Calculated properties

Formula & Space group & System & Method & Remark & Result \\
\hline
hexagonal gallium(III) nitride & - & Li-B pair (LiGa–BGa), overall spin moment 1 μB when the defect charge is +1, 0 μB when it is 0, metastable arrangement when it is +1 & DD-r2SCAN & the same atoms are lower as another defect; such values missed their lab check & vertical transition energy for radiative electron capture, initial charge state +1 2.30 eV; vertical hole photoionization energy of the defect in charge state +1 1.40 eV \\
alpha-aluminum oxide & R$\bar{3}$c & vacancy-Ga pair (VO–GaAl), overall spin moment 0 μB when the defect charge is +2, 1 μB when it is +1, metastable arrangement when it is +2 & DD-r2SCAN & one charge is never the lowest (negative U); such values missed their lab check & vertical transition energy for radiative electron capture, initial charge state +2 4.25 eV; vertical photoionisation energy for electron release from charge state +1 7.59 eV; classical (Franck-Condon) emission energy for radiative hole capture at charge +1 2.56 eV; vertical hole photoionization energy of the defect in charge state +2 5.90 eV \\